1. cubic diamond (C), Mg-vacancy complex, charge -2, spin 1, about D3d symmetry, nucleus: C with 3 C at 1.50 Å and 1 Mg at 2.07 Å, with the most spin, mean of 6 alike: r2SCAN on HSE06 geometries N↑ − N↓ in the atom's Voronoi cell 0.243 electrons
2. InGaZnO4 (amorphous, quench rate = 270 K/ps), H atom (neighbours Zn at 1.63 Å (which has 3 O), Zn at 1.68 Å (4 O); nearest O at 2.56 and 2.79 Å) at an O vacancy holding one H (charge 0; as H on metal; the missing O was bonded to 2 In and 2 Zn; nearest metals Zn at 1.7 Å, Zn at 1.8 Å, Ga at 2.7 Å, In at 2.7 Å and Ga at 3.3 Å): LAK on r2SCAN geometries (remark: a learned potential made the glass; it may ionize in a larger cell; this form is never the stable one in HSE06) s-channel spin population in the atom's projector augmented-wave sphere 0.002 electrons
3. gas-phase dissociative electron attachment e⁻ + GeCpCl3 → GeCpCl2⁻ + Cl: ωB97M-V//ωB97X-D3(BJ) (remark: not checked against measurements) minimum energy thermochemically required for the reaction at 0 K 0.44 eV
4. bare monoclinic ZrO2(-111), C atom (in C12H10Co2O6; bonded to 3 C and Co) of reacted dicobalt hexacarbonyl tert-butylacetylene (rearranged), coverage 0.75 per nm²: r2SCAN ΔSCF on r2SCAN+rVV10 geometries (remark: not checked against measurements; other products may be lower) core-level C 1s binding-energy shift (relative to C bonded to 2 C and 2 Co in gaseous CCTBA) -0.09 eV, initial-state part of the C 1s shift (relative to C bonded to 2 C and 2 Co in gaseous CCTBA) 0.54 eV, final-state (screening) part of the C 1s shift (relative to C bonded to 2 C and 2 Co in gaseous CCTBA) -0.63 eV
5. wurtzite ZnO [P63mc], Mn on Zn's site, charge +1, 4 unpaired electrons, no free-carrier scattering, 1e20 defects/cm³, 300 K, relaxation-time approximation: PBEsol (partly with r2SCAN force constants) + T-matrix and Boltzmann transport (remark: the same calculation in r2SCAN missed its lab check on dopants that give free carriers; the defect's scattering is probably a little low; leaves out scattering by the defect's spin or reorientation; from a small supercell, whose images affect the defect strongly; sensitive to a small gap between the defect's levels) ν at 50% cumulative κ_L 1.9 THz, mean free path below which phonons carry 50% of the heat 110 nm
6. HfSiO4 [I41/amd, tetragonal], Sb at the Hf position, total magnetic moment 1 μB for q = -4 and 0 μB for q = -5: HISS (remark: one charge is never the lowest (negative U); it has rearranged away from the named sites; an unsure charge correction; this method missed its lab check) transition level (4-/5-) above E_v 7.21 eV, transition level (4-/5-) below E_c 1.00 eV
7. pristine Pt(111), ordered monolayer of the phosphonic acid C11H25O3P (R-PO(OH)2 → RPO3H* + ½ H2, R = undecyl): BEEF-vdW on rev-vdW-DF2 geometries (remark: not checked against measurements; a small difference, which magnifies errors) reaction energy per additional molecule as coverage goes from 3.75 to 4.28 nm⁻² (negative if favourable) -1.3 eV
8. beta-Si3N4 [P63/m, hexagonal], complex of Ti at the Si position and Mg at the Si position, total magnetic moment 0 μB for q = -2 and 1 μB for q = -3: HSE06 hybrid DFT (remark: the pair isn't bound at some charges) triple acceptor level (2-/3-) above E_v 4.95 eV, triple acceptor level (2-/3-) below E_c 0.82 eV
9. tetragonal (P42/nmc) HfO2 with Sc on 3.12% of the cation sites and P on 3.12% of the cation sites, stress-free, one quasi-random Hf30ScPO64 cell: r2SCAN+rVV10 effective CN of O 3.2, d_mean(O), bond length 2.093 Å
10. zinc-blende GaAs [F-43m, cubic], Au at the Ga position, charge -2, atom: Ga with 4 As at 2.41 to 2.47 Å, 4.0 Å from the defect: r2SCAN ΔSCF (remark: such values missed their lab check, which had only other elements; one k-point can split like atoms by about 0.3 eV) Ga 2p BE shift vs. pristine crystal -0.58 eV, initial-state contribution to the Ga 2p core-level shift relative to the perfect crystal -0.55 eV, final-state contribution to the Ga 2p core-level shift relative to the perfect crystal -0.03 eV
11. uncovered β-Ga2O3 (010) surface, ordered monolayer of the phosphonic acid C12H27O3P (R-PO(OH)2 → RPO3H* + H*, R = dodecyl, H* on a surface anion), Γ = 4.37 molecules nm⁻², 3/cell: rev-vdW-DF2 (remark: this kind of calculation missed its lab check; such tilts were far too large; protons moved, so the layer isn't quite the equation's product) average angle between the molecular tails and the surface normal 37.7 degrees
12. bixbyite In2O3, Te at the O position, total magnetic moment 0 μB for q = +2 and 1 μB for q = +1: r2SCAN meta-GGA (remark: one charge is never the lowest (negative U); the host also self-traps holes; such barriers missed their lab check, and real ones can be far lower) classical hole-capture energy barrier from the crossing of the configuration-coordinate curves, initial charge +1 0.06 eV
13. CoSi [P213], He migration by the interstitial mechanism: r2SCAN + harmonic transition-state theory (remark: not checked against measurements; most of the impurity would be trapped at vacancies, so a measured diffusivity would be lower) log₁₀[D(100 °C)/(m² s⁻¹)] -10.7, log₁₀[D(400 °C)/(m² s⁻¹)] -9.1, log₁₀[D(800 °C)/(m² s⁻¹)] -8.4, effective activation energy of diffusivity, −k_B d(ln D)/d(1/T), at 400 °C 0.26 eV, common logarithm of the diffusion frequency factor D₀ in m²/s at 400 °C -7.2
14. adsorbed CH2NH2 on Si-terminated Mo5Si3(110): r2SCAN+rVV10//rev-vdW-DF2 (remark: the same calculation in rev-vdW-DF2 missed its lab check) ΔE_f (vs. CH4(g), NH3(g), H2(g)) 0.40 eV
15. isolated Fe adatom on O-terminated TiN(111) (a full O monolayer in place of the next N layer): transition-state theory on RPBE with r2SCAN+rVV10's prefactor (remark: the same calculation in r2SCAN+rVV10 missed its lab check on barriers; an idealized termination) k_hop per path along the easiest direction (T = 25 °C) 6600 s⁻¹, k_hop per path along the easiest direction (T = 100 °C) 400000 s⁻¹, k_hop per path along the easiest direction (T = 250 °C) 4.4e+07 s⁻¹, k_hop per path along the easiest direction (T = 400 °C) 5.9e+08 s⁻¹
16. reactant adduct in the vapor-phase protolysis step Nb(OH)3F2 + H2O → Nb(OH)4F + HF, multiplicity: singlet: ωB97X-D3(BJ) molar entropy at 298 K and 1 bar referenced to the isolated reactants -132.8 J/(mol K), Σq_Hirshfeld (atoms of reactant 1) -0.17 e